beta-gallium oxide in C2/m, C in an interstitial position (C$_{i}$), total spin moment of 0 μB in the +4 charge state and 1 μB in the +3 charge state by HISS (remark: one charge is never the lowest (negative U)) => mass-weighted displacement ΔQ between the charge states (+4/+3) 3.07 amu^½ Å, largest displacement of an atom between the charge states (+4/+3) 0.22 Å
lithium niobate (LiNbO$_3$) in R3c, LiNbO$_3$ structure, under uniaxial compressive stress along [10$\bar{1}$0] by DFT-r2SCAN => distance between the Li-O neighbours that the load stretches most (at 10% compressive strain) 2.052 Å, distance between the Li-O neighbours that the load stretches most (at 12% compressive strain) 2.071 Å, distance between the Li-O neighbours that the load stretches most (at 14% compressive strain) 2.098 Å, distance between the Li-O neighbours that the load stretches most (at 16% compressive strain) 2.138 Å
clean TiN(100), ordered monolayer of the phosphonic acid C8H19O3P (R-PO(OH)2 → RPO3H* + ½ H2, R = octyl), 3.74 molecules/nm², 1 per cell by rev-vdW-DF2 (remark: not checked against measurements) => reaction energy per molecule (from the uncoated surface and the gas, negative if favourable) -3.63 eV, reaction energy per area (from the uncoated surface and the gas, negative if favourable) -13.6 eV/nm², work function of the uncoated surface 3.20 eV
the reaction MoCp(CO)* → Mo(Cp)* + CO* on Mo(111) by harmonic transition-state theory on r2SCAN+rVV10//rev-vdW-DF2 (remark: the same calculation in rev-vdW-DF2 missed its lab check on barriers) => log10 of the forward rate constant in s⁻¹ (200 °C) 10.7, log10 of the forward rate constant in s⁻¹ (300 °C) 11.1, log10 of the forward rate constant in s⁻¹ (400 °C) 11.4, log10 of the backward rate constant in s⁻¹ (300 °C, per site at unit coverages) 6.3
clean (001)-oriented C54 TiSi$_2$ surface, Cl atom (bonded to Al, and to Ti of the surface) of intact adsorbed AlMe2Cl, surface coverage 0.64 nm⁻² by RPBE ΔSCF on r2SCAN+rVV10 geometries (remark: not checked against measurements; the thin slab distorts; the surface is metastable, as it has a lower form; at best metastable, as a reacted form is lower) => core-level Cl 2p3/2 binding-energy shift (relative to Cl bonded to Al in gaseous AlMe2Cl, after adding the adsorbate-free surface's work function) -2.23 eV
solid Y(C12H19N2)(C5H5)2 (C12H19N2 has SMILES CC(C)[N-]C(NC(C)C)=C1C=CC=C1), molecular crystal, space group P21/c, 4 formula units per primitive cell by rev-vdW-DF2 (remark: this method missed its lab check on differences between like compounds; this functional's sublimation energies depend on the pseudopotentials) => static sublimation energy (no vibrations) 149.8 kJ/mol, sublimation enthalpy at 298 K (estimated as the static energy minus 2RT) 144.8 kJ/mol, energy to separate the crystal into unrelaxed molecules 159.0 kJ/mol, energy change of a free molecule on relaxing from its shape in the crystal -9.3 kJ/mol
dimerized Si(100)-(2×1) surface saturated with one H atom per dimer atom, reaction HfI4 → HfI3* + I* (opening one of the surface's Si-Si bonds), 1.18 nm² periodic slab model by r2SCAN+rVV10 (remark: not checked against measurements) => reaction energy (from the separated reactants to the adsorbed products) 1.75 eV
Al(CH$_3$)$_3$Cl(ads) → Al(CH$_3$)$_2$Cl(ads) + CH$_3$(ads) on γ-TiAl(110) with Al termination by optB88-vdW//rev-vdW-DF2 (remark: the same calculation in rev-vdW-DF2 missed its lab check) => activation barrier from the adsorbed reactant 0.30 eV
cobalt monosilicide (CoSi) in P2$_1$3, freestanding NW (wire axis ∥ [110], D = 1 nm), 46 atoms/cell, cell formula Co$_{23}$Si$_{23}$ by DFT-r2SCAN => share of the bulk's bonds lost in the ideal cut (bonds of up to 2.75 Å) 24 %, share of undercoordinated atoms in the ideal cut 70 %
O-deficient site (V_O) with added N close to the a-HfO$_2$/a-InGaZn$_4$O$_7$ interface, within non-crystalline HfO$_2$, 0.2 Å from interface no. 1 by HISS (remark: one site in one model; the defect moves or rebonds away from this site; a lower structure may be missing; not checked against measurements) => binding energy (positive if bound) relative to a free N atom (Fermi level at the CBM of amorphous InGaZn4O7) 2.78 eV
isolated neutral Sc–Co atom pair, lowest-energy state found, classical scattering from the repulsive branch, as a function of c.m. collision energy by scalar-relativistic ωB97M-V (remark: not checked against measurements) => momentum-transfer cross section (at 100 eV) 2.87 Å², momentum-transfer cross section (at 300 eV) 1.79 Å², momentum-transfer cross section (at 1000 eV) 0.992 Å², momentum-transfer cross section (at 3000 eV) 0.497 Å²
gas-phase dissociative ionization e⁻ + Hf(NMe2)2(OH)2 → Hf(NMe2)(OH)2⁺ + NMe2 + 2 e⁻ by B2GP-PLYP-D3(BJ)//ωB97X-D3(BJ) (remark: not checked against measurements) => thermochemical threshold energy at 0 K 9.97 eV
substitutional fluorine impurity (F_O) in amorphous In-Ga-Zn-O of composition In:Ga:Zn = 5:1:3, charge +1, as a fluoride ion, with F bonded to Ga at 2.01 Å, In at 2.29 Å, In at 2.35 Å, In at 2.38 Å by DFT-r2SCAN (remark: a learned potential made the glass) => highest harmonic wavenumber of the defect's atoms, with the host held 380 cm-1, Bader charge of that F -0.81 e
4H-silicon carbide, carbon divacancy (V$_{C}$–V$_{C}$), C_h–C_k site pair, M(q = +2) = 0 μ_B, M(q = +1) = 1 μ_B by DD-r2SCAN (remark: such values missed their lab check) => vertical emission energy if radiative (electron capture at charge +2) 1.57 eV, vertical photoionization energy (electron release from charge +1) 2.68 eV, vertical emission energy if radiative (hole capture at charge +1) 0.82 eV, vertical photoionization energy (hole release from charge +2) 1.93 eV
clean ruthenium (0001) surface, reaction HfCp(NMe2)3 → C11H22HfN3* + H* (by C-H scission; HfCp(NMe2)3 = (cyclopentadienyl)tris(dimethylamido)hafnium) at a full inhibitor layer of benzotriazole (bound by benzotriazole → C6H5N3*; 1.9 per nm²), less one molecule per cell,, in-plane cell area 1.57 nm², pressure of the gas 10 Pa by transition-state theory on optB88-vdW//r2SCAN+rVV10 (remark: not checked against measurements; a spectator ligand has slipped on or left its metal; with estimated vibrations) => Arrhenius activation energy of the reaction from the adsorbed state (250 °C) 0.52 eV, log10 of the rate constant of the reaction from the adsorbed state in s⁻¹ (250 °C) 8.1, log10 of the reverse rate constant in s⁻¹ (250 °C) 6.8, log10 of the reaction probability per collision (250 °C) -2.2
the gas-phase dissociative ionization e⁻ + PtF → Pt⁺ + F + 2 e⁻ by CCSD(T)//ωB97X-D3(BJ) (remark: not checked against measurements; includes a large, rough spin-orbit shift) => thermochemical threshold energy at 0 K 12.31 eV